DFT results

| compound | method | E − E_initial [eV] |
|---|---|---|
| Si: silicon with 1 C and 4 O added, structure 978f69 | PBEsol | -2.89 |